Calculated properties

Zr2TaC3 (space group I4/mmm) by r2SCAN → unscreened plasma energy of free electrons 5.46 eV, least unscreened plasma energy over polarisations 5.39 eV, lowest plasmon 16.95 eV, sunlight absorbed by an opaque piece 52 %, daylight through a 10 nm film 39 %, width of hyperbolic range 0.00 eV
CaSnGe (space group P3m1) by r2SCAN → field gradient Vzz (Ca) 1.14 ×10²¹ V/m², field gradient's asymmetry (Ca) 0.00, quadrupole coupling size (Ca) 1.12 MHz, highest NQR line (Ca) 0.240 MHz, field gradient Vzz (Sn) -9.69 ×10²¹ V/m², field gradient's asymmetry (Sn) 0.00